Simulation summary

According to PBEsol, a neutral N vacancy (site 2 of 5) in Ta3W5C3N5 (space group Pm) (32-atom cell) has a density of states within about 0.4 eV of the Fermi level of 0.422 states/eV per atom. At the LDA level, zirconium-site niobium in ZrIrPtZn (space group #119) (substitution level 1/8) shows a density of states within about 0.4 eV of the Fermi level of 0.336 states/eV per atom. At the PBEsol level, a neutral Hf vacancy in HfZrCGe (space group P-6m2) (32-atom cell) shows a density of states within about 0.4 eV of the Fermi level of 0.299 states/eV per atom. At the HSE06+D3(BJ) level, Hf2TaSn2Se10 (space group #12) shows a density of states within about 0.4 eV of the Fermi level of 0.125 states/eV per atom.